Computed values

r2SCAN+rVV10 gives the band of the umbrella of CH3 bonded to C (2 modes per cell) at the reacting site after the step O-H* + O-Hf(NEtMe)3* → (O)2Hf(NEtMe)2* + HNEtMe (earlier: Hf(NEtMe)4 binds at O-H and loses NEtMe as HNEtMe) on a-SiO2 terminated by OH at an areal density of 4.1 nm⁻² (1.5 nm² cell) (remark: not checked against measurements; one small patch, and a learned potential made the glass; the product may have lower forms) an infrared intensity (per cell, field normal to the surface) of 4.5 km/mol.

rev-vdW-DF2 gives the band of the O-H stretch of weakly hydrogen-bonded OH bonded to two Al (2 modes per cell) at the reacting site after the step O-H* + O-MoF5* → (O)2MoF4* + HF (earlier: MoF6 binds at O-H and loses F as HF) on OH-terminated α-Al2O3(0001) with 15.3 bridging OH nm⁻² (1.4 nm² cell) (remark: not checked against measurements; the product may have lower forms) an infrared intensity (per cell, field normal to the surface) of 34 km/mol.

PBEsol gives the band of the Si-N stretch of NH2 bonded to Si (mixed with the motion of the slab's own bonds; one mode per cell) at the reacting site before the step Mo(CO)6 → Mo(CO)5* + CO on (0001)-oriented β-Si3N4 with 6.0 NH2 and 6.0 NH surface species per nm² (1.5 nm² cell) (remark: not checked against measurements; rough, from few k-points) an infrared intensity (per cell, summed over both in-plane directions) of 11 km/mol.

rev-vdW-DF2 predicts that the band of the bend of SiH bonded to three Si (2 modes per cell) at the reacting site before the step Si-H* + BCl3 → Si-BCl2* + HCl on Si(100)-(2×1), with one H on each dimer atom (1.2 nm² cell) (remark: not checked against measurements) has an infrared intensity (per cell, field normal to the surface) of 0.2 km/mol.

PBEsol predicts that the band of the bend of OH bonded to two Hf (the highest in wavenumber of 5 such; one mode per cell) at the reacting site before the step O-H* + O-HfCl3* → (O)2HfCl2* + HCl (earlier: HfCl4 binds at O-H and loses Cl as HCl) on hydroxylated monoclinic HfO2(-111), with 2.3 terminal OH and 2.3 bridging OH per nm² (1.3 nm² cell) (remark: not checked against measurements) has an infrared intensity (per cell, field normal to the surface) of 0.3 km/mol.

rev-vdW-DF2 gives the band of the Si-Si stretch of SiH3 bonded to Si (one mode per cell) at the reacting site after the step Si2H6(g) → Si2H5* + H* (at neighbouring atoms of two dimers in one row (bare Ge and bare Ge)) on bare Ge(001)-2×1 (2.6 nm² cell) (remark: not checked against measurements; the product may have lower forms) an infrared intensity (per cell, field normal to the surface) of 1.0 km/mol.